Formula & Space group & Functional & net magnetization [μB/atom] \\
\hline
orthorhombic FrSrSb & #62 & r2SCAN+rVV10 & 0.0 \\
orthorhombic CaHgIn & #62 & DFT-r2SCAN & 0.0 \\